DFT results

1. XeF4 [I4/m], at 4 GPa: r²SCAN+D3(BJ) compression modulus 44 GPa
2. TaCo2Al3 [P4/mmm]: GGA-PBEsol compression modulus 182 GPa